Computed values

[r2SCAN] Cs2RbGaF6 [No. 148] (remark: doubtful): m_e* = 0.45 m_0
[r2SCAN] cadmium indium sulfide [No. 121], strained +4.5% in shear between [001] and [100]: mean nearest-neighbour distance = 2.488 Å, shortest In–neighbor distance in the first coordination shell = 2.479 Å, longest In bond length in the first coordination shell = 2.485 Å
[r2SCAN+rVV10] ordered Nb0.75Ta0.25Mo [No. 123]: atomic volume = 17 Å³/atom
[r2SCAN] NaCd2InSe2S2 [No. 42]: atomic volume = 28 Å³/atom
[SOGGA11] SrSn5 [No. 191]: lowest ω_opt(Γ) (< 0 if imaginary) = 43.21 1/cm
[PBEsol] Sc3Se [No. 63]: formation enthalpy = -0.9 eV per atom
[r2SCAN] NiAlGe [No. 216], at a pressure of 4 GPa: lowest ω_opt(Γ) (< 0 if imaginary) = 224.7 1/cm
[PBEsol] MnGeAl [No. 129], constrained to the MnCoAl lattice: mean nearest-neighbour distance = 2.389 Å, mean distance between the germanium site and the 14 closest atoms = 2.723 Å
[HISS] BaAuSn3 [No. 107]: density of states within about 0.4 eV of the Fermi energy = 0.213 states/eV per atom
[TM] Pd2Tl3 [No. 164], -0.8% biaxial strain parallel to (10-10): atomic volume = 21 Å³/atom
[HSE06] MgZnGeS4 [No. 82], uniaxially strained by -2.4% along [110]: theoretical E_g (direct) = 3.471 eV
[SG4] MoPt2-type VPt2, -0.75% biaxial strain parallel to (010): lowest ω_opt(Γ) (< 0 if imaginary) = 112.4 1/cm
[HSE06] ferroelectric lithium niobate [No. 161], strained +1.2% in shear between [0001] and [1-100]: theoretical electronic band gap = 5.0 eV; vs experiment: unstrained LiNbO3 (R3c): band gap 4.19 eV (ultraviolet reflectivity)
[HSE06] zinc selenide [No. 186], constrained to the ZnS lattice: theoretical E_g (direct) = 3.164 eV; vs experiment: unstrained ZnSe (F-43m): band gap 2.69 eV
[HSE06] MgAg5 [No. 216]: formation enthalpy = 0.0 eV per atom
[GW (G0W0@PBEsol)] LiSc2TaO6 [No. 146], (0001)-plane biaxial strain: +2.25%, cell clamped out of plane: theoretical electronic band gap = 6.2 eV
[PBEsol] YNiAuZn [No. 160], +2.25% biaxial strain parallel to (0001): lowest ω_opt(Γ) (< 0 if imaginary) = 85.21 1/cm
[r2SCAN] KSc2F7 [No. 65]: lowest ω_opt(Γ) (< 0 if imaginary) = 83.91 1/cm, mean clamped-ion dielectric constant = 2.292, n_avg (long-wavelength limit, mean over directions) = 1.514
[PBEsol] Ti2PdAl3 [No. 166]: bulk modulus = 124 GPa
[r2SCAN] Co4FeRu3 [No. 229]: density ρ = 9.685 g/cm3, mean nearest-neighbour distance = 2.549 Å, cell length a = 5.886 Å, mean distance between the ruthenium site and the 8 closest atoms = 2.549 Å
[PBEsol] Hf2Ti2CN3 [No. 156]: atomic volume = 11 Å³/atom
[HSE12] Ag5Sn [No. 155]: theoretical electronic band gap = 0.0 eV
[RPA@r2SCAN] ZrTaHf2 [No. 225]: formation enthalpy = 0.2 eV per atom
[optB88-vdW] Ti5MoC3N3 [No. 156] (remark: doubtful: it includes the strain energy of another functional's geometry): formation enthalpy = -1.3 eV per atom